| formula | case | functional | remark | result |
|---|---|---|---|---|
| Si(110), with one H on each top Si atom | etch step (*Si)(*SiH)2SiBr + HBr(g) → (*SiH)2SiBr2 + *SiH (HBr breaking the Si-Si back bond), 1.25 nm² cell | transition-state theory on HSE06-D3(BJ)//r2SCAN+rVV10 with a CCSD(T) cluster correction | r2SCAN+rVV10 missed its lab check on barriers | log10 of the elementary-step rate per free surface site in s⁻¹ from the gas at p = 1 Torr and T = 25 °C -36.6; log10 of the elementary-step rate per free surface site in s⁻¹ from the gas at p = 1 Torr and T = 250 °C -19.4; log10 of the elementary-step rate per free surface site in s⁻¹ from the gas at p = 1 Torr and T = 600 °C -10.2; log10 k (k in s⁻¹, reaction from the adsorbed state, 25 °C) -30.0; log10 k (k in s⁻¹, reaction from the adsorbed state, 250 °C) -11.7 |
| (101) surface of α-cristobalite SiO2 with 4.9 Q³ silanols per nm² | reaction O-Si(OH)(OEt)2* + H2O → O-Si(OH)2(OEt)* + EtOH (co-reactant's ligand exchange; following O-H* + Si(OEt)4 → O-Si(OEt)3* + EtOH and then O-Si(OEt)3* + H2O → O-Si(OH)(OEt)2* + EtOH; the grafted Si is bonded to one O of the surface), A_cell = 1.63 nm² | transition-state theory on HSE06-D3(BJ)//r2SCAN+rVV10 | r2SCAN+rVV10 missed its lab check on barriers; a higher saddle may lie on the way | common logarithm of the reaction rate in s⁻¹ per open site under 1 Torr of reactant gas at 100 °C -6.6; common logarithm of the reaction rate in s⁻¹ per open site under 1 Torr of reactant gas at 200 °C -5.0; common logarithm of the reaction rate in s⁻¹ per open site under 1 Torr of reactant gas at 300 °C -4.0; common logarithm of the reaction rate in s⁻¹ per open site under 1 Torr of reactant gas at 400 °C -3.3; base-10 logarithm of the forward reaction rate constant (s⁻¹) from the adsorbed complex at 100 °C -4.8; base-10 logarithm of the forward reaction rate constant (s⁻¹) from the adsorbed complex at 200 °C -1.3 |
| Ge(100)-(2×1) surface with one SH and one H per dimer (all SH on the same side of the dimer row) | etch step (*Ge)2(*GeH)Ge(SH) + HCl(g) → (*Ge)2(*GeH)GeCl + H2S(g) (HCl replacing SH), reacting Ge with initial Ge–S 2.27 Å and Ge–Ge 2.45, 2.46, 2.51 Å, 2.27 Å bond cleaved, 1.28 nm² supercell | transition-state theory on HSE06-D3(BJ)//r2SCAN+rVV10 | r2SCAN+rVV10 missed its lab check on barriers | log10 of the elementary-step rate per free surface site in s⁻¹ from the gas at p = 1 Torr and T = 25 °C -6.4; log10 of the elementary-step rate per free surface site in s⁻¹ from the gas at p = 1 Torr and T = 250 °C -2.7; log10 of the elementary-step rate per free surface site in s⁻¹ from the gas at p = 1 Torr and T = 600 °C -0.6; log10 k (k in s⁻¹, reaction from the adsorbed state, 25 °C) -2.9; log10 k (k in s⁻¹, reaction from the adsorbed state, 250 °C) 3.5; log10 k (k in s⁻¹, reaction from the adsorbed state, 600 °C) 7.0 |
| β-Si3N4(0001) surface terminated with 6.0 F and 6.0 NH per nm² | ligand transfer F* + In(CH3)3 → CH3* + InF(CH3)2, which hands CH3 to a top Si atom (originally bonded to 3 N and 1 F), 1.50 nm² slab cell | transition-state theory on RPBE//r2SCAN+rVV10 | r2SCAN+rVV10 missed its lab check on barriers; a higher saddle may lie on the way | log10 of the gas-surface reaction rate per open site in s⁻¹ at 1 Torr and 150 °C, gas phase as the initial state -31.6; log10 of the gas-surface reaction rate per open site in s⁻¹ at 1 Torr and 250 °C, gas phase as the initial state -25.8; log10 of the gas-surface reaction rate per open site in s⁻¹ at 1 Torr and 350 °C, gas phase as the initial state -21.9 |